Calculated properties

- SnZn2Se4 (I-4, #82): a fit to the RPA's screening (on r²SCAN's bands) range-separation parameter 1.19 Å⁻¹
- MoMg3N4 (Pmn2_1, #31): a fit to the RPA's screening (on r²SCAN's bands) range-separation parameter 1.33 Å⁻¹